DFT results

[DFT (r2SCAN)] Au contact on Si(110): interface energy = 0.479 J m-2
[r2SCAN+rVV10 with HSE06 band edges] F-43m CdSe(110) on R3m GeTe(11-20): barrier height for holes going from CdSe to GeTe = -1.44 eV, barrier height for electrons going from GeTe to CdSe = -0.754 eV
[DFT (r2SCAN)] a-ZrO2/Ir3Hf interface (remark: a learned potential made the glass; this method failed a lab check: effective work function on HfO₂): effective work function (EWF) = 4.44 eV
[r2SCAN+rVV10] I4mm BaSrTi2O6(110) [perovskite (100)] on top of P4mm BaTiO3(100): ideal work of separation (W_sep) = 2.79 J m-2, minimum atom–atom distance between film and substrate = 1.95 Å, potential step due to the interface dipole = -3.29 eV
[r2SCAN+rVV10] Fm-3m CaSe(100) on P21/c As2Se3(010): ideal work of separation (W_sep) = 0.404 J m-2, minimum atom–atom distance between film and substrate = 3.10 Å, potential step due to the interface dipole = -0.395 eV
[r2SCAN+rVV10] R-3m Sb2Te3(0001) on top of P2_1/m V2O5(001): ideal work of separation (W_sep) = 0.405 J m-2, minimum atom–atom distance between film and substrate = 2.96 Å, potential step due to the interface dipole = -2.72 eV
[r2SCAN+rVV10] Fm-3m TiN(100) on top of Fm-3m NaCl(100): minimum atom–atom distance between film and substrate = 2.97 Å, potential step due to the interface dipole = 0.171 eV
[r2SCAN+rVV10] P3_221 SiO2(01-11) on top of P3_121 GeO2(10-11): minimum atom–atom distance between film and substrate = 1.62 Å
[DFT (r2SCAN)] Ga2Ti2O7 (P2/m): average volume per atom = 11 Å3/atom
[dielectric-dependent PBE0] amorphous LaPO4 on 4H-SiC (remark: a learned potential made the glass): calculated band-gap energy of the gate insulator = 7.50 eV
[r2SCAN+rVV10 with HSE06 band edges] Pm-3m LaPd3(110) on F-43m AlSb(110) (remark: this method failed a lab check: a barrier's change between two metals on one substrate): n-type barrier height = 1.24 eV, p-type barrier height = 0.310 eV
[r2SCAN+rVV10] P63mc BeO(10-10) on Pm-3m RbCaF3(100), fit 2: ideal work of separation (W_sep) = 1.28 J m-2, minimum atom–atom distance between film and substrate = 1.64 Å, potential step due to the interface dipole = 2.33 eV